compound & case & functional & remark & nuclear quadrupole coupling constant C_Q of ⁶⁷Zn [MHz] & quadrupolar asymmetry \\
\hline
amorphous InGaZnO4 (cooled at 270 K/ps) & Zn atom (bonded to 4 O; 3.28 Å from the defect) at an O vacancy (charge 0; the missing O was bonded to 1 In and 2 Ga; nearest metals Ga at 1.7 Å, In at 2.0 Å, Ga at 2.1 Å, Ga at 3.0 Å and Zn at 3.3 Å) & r2SCAN & such values missed their lab check; a learned potential made the glass & 28.2 & 0.47 \\